[r2SCAN+rVV10] SnCdAs₂ (space group P4̄m2): formation energy per atom = -0.2 eV atom⁻¹; vs measured: SnCdAs2 (I-42d): formation enthalpy -60.7 kJ/mol
[r2SCAN+U] Li2CoSiO4 (space group Pmn21): formation energy per atom = -2.4 eV atom⁻¹
[DFT (r2SCAN)] Ga₂Ni₅C (space group Cmm2): formation energy per atom = -0.2 eV atom⁻¹
[HSE06+D3] Mg4As2Te (space group R-3m): formation energy per atom = -0.8 eV atom⁻¹
[DFT (r2SCAN)] NaCaLa3Pt5As5 (space group Cc): formation energy per atom = -1.2 eV atom⁻¹
[DFT (r2SCAN)] Hf₁₅CaO₃₁ (space group P1): formation energy per atom = -3.7 eV atom⁻¹
[r2SCAN+U] CoCuO₂ delafossite: formation energy per atom = -1.1 eV atom⁻¹
[r2SCAN+rVV10] CaC2 (space group P-3m1): formation energy per atom = -0.1 eV atom⁻¹; vs measured: CaC2 (I4/mmm): formation enthalpy -62.7 kJ/mol (298 K)
[rev-vdW-DF2] Nb₂O₅ (space group Pmmn): formation energy per atom = -2.8 eV atom⁻¹; vs measured: Nb2O5 (phase not stated): formation enthalpy -1940 kJ/mol (298 K)
[r2SCAN+rVV10] Ag2CdSiSe3S (space group Cm): formation energy per atom = -0.4 eV atom⁻¹
[DFT (PBEsol)] Cr₄UC₄ (space group I4/m): formation energy per atom = -0.2 eV atom⁻¹
[r2SCAN+rVV10] AlIn₂As₃ (space group Cmc2₁): formation energy per atom = -0.4 eV atom⁻¹
[r2SCANh] Sn₁₅PbBe₈Mg₈P₃₂ (space group I4̄): formation energy per atom = -0.3 eV atom⁻¹
[DFT (r2SCAN)] Bi₆Sr₁₃O₄ (space group P4mm): formation energy per atom = -1.8 eV atom⁻¹
[r2SCAN+rVV10] GeTeSe (space group Cc): formation energy per atom = -0.2 eV atom⁻¹
[r2SCAN+rVV10] HClP₇F₃₅ (space group Amm2): formation energy per atom = -2.7 eV atom⁻¹
[r2SCAN+D4] LiGeSeS (space group P1̄): formation energy per atom = -0.8 eV atom⁻¹
[DFT (r2SCAN)] Nb₈KO₁₄ (space group P6₃/mmc): formation energy per atom = -2.6 eV atom⁻¹
[DFT (r2SCAN)] PtInPb (space group F-43m): formation energy per atom = -0.4 eV atom⁻¹
[DFT (r2SCAN)] Ag3VSe4 (space group P-43m): formation energy per atom = -0.4 eV atom⁻¹
[r2SCAN+rVV10] Ir₂HgS₄ (space group Fd3̄m): formation energy per atom = -0.5 eV atom⁻¹
[r2SCAN+rVV10] Sr₄Li₄Sb₃As (space group Pm): formation energy per atom = -1.1 eV atom⁻¹
[DFT (r2SCAN)] Al₁₃Cu₂Ni₁₂Ge₂ (space group P3̄m1): formation energy per atom = -0.6 eV atom⁻¹
[DFT (r2SCAN)] Si₃₁C (space group I4̄3m): formation energy per atom = 0.0 eV atom⁻¹
[DFT (r2SCAN)] HfTiAl2 (space group I4/mmm): formation energy per atom = -0.4 eV atom⁻¹
[HSEsol] Ga₁₅ZnCu₁₅CaTe₃₂ (space group P1): formation energy per atom = -0.4 eV atom⁻¹
[DFT (r2SCAN)] Mg₃N₂ (space group Amm2): formation energy per atom = -0.8 eV atom⁻¹; vs measured: Mg3N2 (Ia-3): formation enthalpy -461.8 kJ/mol, or -0.9572 eV/atom (298 K)
[r2SCAN+rVV10] HfBaSe₂ (space group P6₃/mmc): formation energy per atom = -1.5 eV atom⁻¹
[DFT (r2SCAN)] MnFeAl12 (space group Amm2): formation energy per atom = -0.1 eV atom⁻¹
[DFT (r2SCAN)] Sn₄Y₁₈Rb₃Se₁₇ (space group C2/m): formation energy per atom = -1.8 eV atom⁻¹
[DFT (r2SCAN)] Ir2Pt (space group P-3m1): formation energy per atom = 0.0 eV atom⁻¹
[r2SCAN+U] Ti₃NiMgO₈ (space group R3̄m): formation energy per atom = -2.8 eV atom⁻¹